DFT results

compound	symmetry	case	theory	remark	result
phosphosilicate glass with one P to eight Si (modelled as Si32P4O74)	-	one CH4 molecule, at one cell's lowest site, centred 2.99 Å from the nearest atom of the undisturbed glass, closest contact H to O 2.53 Å, at rest	r²SCAN+rVV10	the glass is a bond-switching model	largest harmonic wavenumber of the guest species with the host immobilized 3150 cm⁻¹; ω_harm of the guest (2nd highest mode, fixed host) 3140 cm⁻¹; 3rd highest harmonic frequency of the guest (host atoms fixed) 3120 cm⁻¹; harmonic vibrational frequency of the guest's 4th highest mode with the glass atoms frozen 3010 cm⁻¹; harmonic vibrational frequency of the guest's 5th highest mode with the glass atoms frozen 1560 cm⁻¹; harmonic vibrational frequency of the guest's 6th highest mode with the glass atoms frozen 1550 cm⁻¹
gas-phase reaction SiCl3N(C(CH3)(NCH3))(CH3) → SiCl3N(C(CH3)(N))(CH3) + CH3	-	-	PBE0-D3(BJ)	not checked against measurements	reaction enthalpy at 298 K 355.4 kJ/mol; ΔS_rxn (298 K, 1 bar) 169 J/(mol K)
YAl3N4	Cm	Cu on Al's site, an ordered alloy, on the 2a site with 4 N neighbours at a mean 1.96 Å	G0W0 from r²SCAN + r²SCAN relaxation energies	less sure for a partly filled d or f shell; the host's gap may be too narrow; a doubtful quasiparticle; not converged with the cell's size; not checked against measurements	charge-state transition level (0/-) referenced to the VBM 1.03 eV
the gas-phase ion-pair formation e⁻ + PO2 → PO⁺ + O⁻ + e⁻	-	-	B2GP-PLYP-D3(BJ)//ωB97X-D3(BJ)	not checked against measurements	thermochemical threshold E_th(0 K) 12.11 eV
rutile O₂Sn	-	Auᵢ center	r²SCAN with HSE06 band edges	a lower state may be missing; spin-orbit coupling matters here, and is left out; less sure for a partly filled d or f shell; an unsure finite-size correction; the host's gap may be too narrow	charge-state transition level (3+/2+) referenced to the VBM 1.27 eV; charge-state transition level (3+/2+) under the CBM 1.58 eV
inward H diffusion at Pd(111)	-	hydrogen coverage 1.7 nm⁻², from the most favorable site on the surface to the most favorable one at most 2.15 Å beneath it	rev-vdW-DF2	-	overall activation energy (no ZPE) 0.41 eV; ZPE correction to E_a -0.01 eV; attempt frequency at 300 °C 9.2e+12 s⁻¹
the gas-phase reaction TaF4Br → TaF3Br + F	-	-	a collision-limit estimate on ωB97M(2)//PBE0-D3(BJ)	not checked against measurements	log10 k_∞ (s⁻¹), upper bound, 200 °C -44.5; log10 k_∞ (s⁻¹), upper bound, 300 °C -33.6; log10 k_∞ (s⁻¹), upper bound, 400 °C -26.0
OH⁻-mediated Si–N bond breaking in the Si(OH)₃-NH₂ cluster model of silicon nitride in water	-	3 additional explicit H₂O, etchant at 1 mol L⁻¹, associative reaction path	ωB97M-V/SMD//B3LYP-D4	this method missed its lab check	free energy of the pre-reaction complex with respect to the isolated reactants at 25 °C -5.0 kJ/mol; Gibbs free energy change at 25 °C from the separated reactants to transition state 1 (Si-O bond-forming step) 41.7 kJ/mol; ΔG of the first intermediate (adduct) vs. separated reactants at 25 °C 16.7 kJ/mol; G_rel of the 2nd TS (H transfer, 25 °C, reference: reactants at infinite separation) 32.5 kJ/mol; second-intermediate free energy referenced to the free reactants (adduct, 25 °C) 3.4 kJ/mol; free energy of the third activated complex (H transfer) relative to the sum of the individual reactant free energies at 25 °C 8.6 kJ/mol
Pca2₁ HfO₂ with 18.8% In on cation sites, compensated by vacancies on 4.69% of O sites	-	no applied stress, one SQS realization with cell contents Hf₂₆In₆O₆₁	r2SCAN	not checked against measurements	cell parameter a 5.217 Å; b lattice parameter 5.071 Å; c lattice parameter 5.104 Å
NCCC⁺ formation from gas-phase HC₃N (e⁻ + HC₃N → NCCC⁺ + H + 2e⁻)	-	parent molecule: cyanoacetylene	CCSD(T)//ωB97X-D3(BJ)	-	thermochemical threshold E_th(0 K) 17.60 eV
OH-terminated amorphous SiO₂ (4.1 OH nm⁻²)	-	reaction O-[C3H9Si]* + Ir(acac)3 → O-Ir(acac)2* + [C3H9Si]acac (Ir(acac)3 = tris(acetylacetonato)iridium) at a full inhibitor layer of (dimethylamino)trimethylsilane (bound by SiMe3(NMe2) + H* → SiC3H9* + C2H7N; 2.8 per nm²), slab cell with a surface area of 1.45 nm²	HSE06-D3(BJ)//r²SCAN+rVV10	not checked against measurements; crowded by its periodic images; from a constrained structure, not a true saddle; one patch of a glass that a learned potential made; the slab has a lower form	transition-state energy relative to the adsorbed state 5.39 eV
S on the Si site at the (112)[11̄0] symmetric tilt grain boundary in C11b WSi₂	-	1 solute atom per 0.82 nm²	r2SCAN	not checked against measurements; the solute relaxes over 1 Å off that site	segregation energy at the most stable site, relative to a substitutional site in bulk WSi₂ (negative = favorable segregation) -2.20 eV
Al/Ir-terminated IrAl(110) with adsorbed IrH	-	-	r²SCAN+rVV10//rev-vdW-DF2	the same calculation in rev-vdW-DF2 missed its lab check	formation energy using bulk iridium and the gas-phase H₂ molecule as references 1.20 eV
the gas-phase reaction Hf(iPr)Cl3 → HfHCl3 + propene	-	-	transition-state theory on PBE0-D3(BJ)	not checked against measurements; the saddle lies below the separated products	log10 k∞ (s⁻¹) at 200 °C -1.6; log10 k∞ (s⁻¹) at 300 °C 0.9; log10 k∞ (s⁻¹) at 400 °C 2.7
Si	Fd3̄m, no. 227	(111)[112̄] shear with a fixed superimposed hydrostatic pressure of 4 GPa, other stresses relaxed to their hydrostatic values, stress and strain in excess of the hydrostatic preload	r2SCAN	-	volume strain ε_V under 42% applied shear strain -7.1 %
elementary step MoO(OH)Br₂* + * → MoO₂Br₂* + H* on Mo(110)	-	-	harmonic transition-state theory on r²SCAN+rVV10//rev-vdW-DF2	the same calculation in rev-vdW-DF2 missed its lab check on barriers	log10 of the forward rate constant in s⁻¹ at 200 °C 9.1; log10 of the forward rate constant in s⁻¹ at 300 °C 9.8; log10 of the forward rate constant in s⁻¹ at 400 °C 10.3; log10 k_b (s⁻¹ per site, unit coverages) at 300 °C -0.5